PBEsol+SOC predicts that NiCoTa (I4mm, No. 107) has a magnetic moment of 0.10 μB per atom. r2SCAN predicts that a neutral N monovacancy (VN) in ZnLaAsN (P63mc, No. 186) (32-atom cell, chemical potentials of the pure elements) has a formation energy of -1.18 eV. SOGGA11 predicts that a La dopant on a Zr site (LaZr) (site 1 of 4) in Zr5Te6 (P-3m1, No. 164) (1 out of 15) (remark: doubtful: it includes the strain energy of another functional's geometry) has a substitution energy of -0.29 eV. r2SCAN predicts that an As dopant on a P site (AsP) in FeHf4P (P4/mcc, No. 124) (1 out of 4) has a lattice constant a of 6.262 Å, a lattice constant c of 5.566 Å, a mean distance from the doped site to its 10 nearest neighbours of 2.807 Å and a change in volume per atom of 1.008 %. HSE06 gives ordered Mg0.25Zn0.75O (Cmmm, No. 65) a lattice constant a of 6.029 Å, a lattice constant b of 8.525 Å and a lattice constant c of 3.019 Å. r2SCAN predicts that a Zr dopant on a Hf site (ZrHf) in Cr3WHf2 (R-3m, No. 166) (12.5% Zr-doped) has a density of states within about 0.4 eV of the Fermi level of 0.616 states/eV per atom. r²SCAN+rVV10 gives Ag3Au8Sr (Cm, No. 8) (remark: doubtful: it includes the strain energy of another functional's geometry) a formation energy of -0.20 eV per atom. r²SCAN+rVV10 gives a sheet of TaWSe4 (Pmma) (1 layer) a mean distance to the nearest neighbour of 2.547 Å, a height between the outermost atoms of 3.364 Å, a lattice constant a of 3.385 Å and a lattice constant b of 5.868 Å. optPBE-vdW predicts that MnSc2Mg2S6 (C2/m, No. 12) has a largest spin moment on one atom of 4.277 μB. PBEsol gives Ga2AlIn2P3S3 (Pmm2, No. 25) an electron effective mass of 0.17 electron masses. r2SCAN gives the (100) facet of Pd7Sc3 (C2/m, No. 12) (slab thickness = 7.0 Å) a surface energy of 1.53 J/m². LDA gives the (010) facet of ZrYSe3 (P21/m, No. 11) (slab thickness = 5.7 Å) a work function of 4.54 eV. SOGGA11 gives RhNi3Se8 (P-3m1) a density of states within about 0.4 eV of the Fermi level of 0.456 states/eV per atom. BEEF-vdW predicts that an As dopant on a Si site (AsSi) (site 2 of 2) in Pd3CaSi2 (Imm2, No. 44) (1 out of 12) (remark: doubtful: it includes the strain energy of another functional's geometry) has a substitution energy of 0.42 eV. vdW-DF-cx gives the (101) facet of NiPd4 (I4/mmm, No. 139) (slab thickness = 8.1 Å) a magnetic moment of 0.35 μB per atom. r2SCAN predicts that the (10-10) facet of CrGe (P6/mmm, No. 191) (slab thickness = 18.6 Å) has a density of states within about 0.2 eV of the Fermi level of 0.732 states/eV per atom. PBEsol predicts that Cu6Au8Ag (R-3, No. 148) has a density of states within about 0.4 eV of the Fermi level of 0.323 states/eV per atom and an energy of mixing from Au3Cu2 and Ag3Cu2 in the P-3m1 structure of -6.874 meV/atom. PBEsol gives Sn4CuAg4Au (Pm, No. 6) a density of states within about 0.4 eV of the Fermi level of 0.328 states/eV per atom. r²SCAN+SOC gives the (311) facet of MoO2 (Fm-3m, No. 225) (slab thickness = 8.9 Å) an ionization energy of 4.81 eV. HSE06 gives a (10-10) film of CaAuSb (about 8 Å thick, with Ag for the outermost Au) an ionization energy of 4.25 eV. MACE-MPA-0 (machine-learned potential) predicts that a neutral Ga antisite on the Sc site (GaSc) in GaIn3Sc2N6 (C2/m, No. 12) (36-atom cell, chemical potentials of the pure elements) has a formation energy of 3.72 eV. vdW-DF2 gives a neutral B interstitial in Ba2MoO4 (I4/mmm) (35-atom cell, from the pure elements) (remark: doubtful: it includes the strain energy of another functional's geometry) a formation energy of 7.25 eV. r2SCAN predicts that a neutral Pd antisite on the Zn site (PdZn) in ZnPd6Zr (P4/mmm, No. 123) (cell size N_atoms = 32) has a mean outward shift of the defect site's first shell of neighbours of 0.019 Å and a largest shift of a host atom of 0.026 Å. vdW-DF predicts that the (100) facet of SnCuNi4 (C2/m, No. 12) (slab thickness = 11.5 Å) has a density of states within about 0.2 eV of the Fermi level of 1.132 states/eV per atom. HSE06+D3(BJ) gives GaAuBrI3 (P1, No. 1) (remark: doubtful: it includes the strain energy of another functional's geometry) a formation energy of -0.70 eV per atom. HSE06 gives NbRh2Al (P4/mmm) a density of states within about 0.4 eV of the Fermi level of 0.432 states/eV per atom. r²SCAN-L gives a neutral Ta monovacancy (VTa) in WTaSi4 (C2/m, No. 12) (cell size N_atoms = 36) a density of states within about 0.4 eV of the Fermi level of 0.297 states/eV per atom. r²SCAN+rVV10 predicts that Al4Ga3CuBa2 (P-4m2, No. 115) has a density of states within about 0.4 eV of the Fermi level of 0.335 states/eV per atom. AM05 predicts that Bi2GaBa7O2 (I4/mmm, No. 139) (remark: doubtful: it includes the strain energy of another functional's geometry) has a formation energy of -1.41 eV per atom. AM05 predicts that brownmillerite Al2Ca2O5 has a calculated band gap of 3.74 eV. r2SCAN predicts that a neutral La monovacancy (VLa) in Sn2Al3CoLa3 (P31m, No. 157) (cell size N_atoms = 27) has a largest shift of a host atom of 0.164 Å. GFN1-xTB (tight binding) gives MoZrS4 (P-3m1, No. 164) (remark: doubtful: it relaxed to a cell whose proportions differ from the given one's by over 8%) a density of states within about 0.4 eV of the Fermi level of 0.233 states/eV per atom.